At the HSE06 level, InRbSbH (space group R3m, No. 160) shows a lattice constant a of 4.607 Å, a lattice constant c of 20.18 Å, a density of 4.338 g/cm³, a mean distance to the nearest neighbour of 2.353 Å and a mean distance from Rb to its 3 nearest neighbours of 2.916 Å.
At the r2SCAN level, LaNi4Si (space group Cmmm) shows a lattice constant a of 5.213 Å, a lattice constant b of 8.231 Å and a lattice constant c of 3.953 Å.
At the r2SCAN level, Hf2Y2N3 (space group C2/m, No. 12) shows a lattice constant a of 11.47 Å, a lattice constant b of 3.369 Å and a lattice constant c of 5.708 Å.
According to r2SCAN, GaRuMg (space group Amm2, No. 38) has a lattice constant a of 4.188 Å, a lattice constant b of 3.223 Å, a lattice constant c of 13.13 Å, a density of 7.311 g/cm³, a mean distance to the nearest neighbour of 2.627 Å and a shortest distance between two atoms of 2.596 Å.
According to r2SCAN, Ni3RhGe4 (space group Pm, No. 6) has a lattice constant a of 5.383 Å, a lattice constant b of 3.423 Å and a lattice constant c of 5.990 Å.
At the r2SCAN level, the point defect Ga_Pt in PtCaF6 (space group R-3, No. 148) (1 out of 4) shows a lattice constant a of 5.211 Å, a lattice constant c of 14.74 Å, a mean distance from the doped site to its 6 nearest neighbours of 1.902 Å and a change in volume per atom of -1.297 %.
At the PBEsol level, Si substituting for N (next to 1 In and 5 Sc) in Sc2InN3 (space group P4/nmm) (16.7% Si) shows a lattice constant a of 3.157 Å, a lattice constant c of 16.36 Å, a mean distance from the doped site to its 6 nearest neighbours of 2.779 Å and a change in volume per atom of 16.47 %.
At the r2SCAN level, Ta substituting for Nb (14-fold site) in Nb8N (space group P42/mnm) (1 in 32) shows a lattice constant a of 9.604 Å, a lattice constant c of 3.263 Å, a mean distance from the doped site to its nearest neighbour of 2.068 Å and a change in volume per atom of 0.006 %.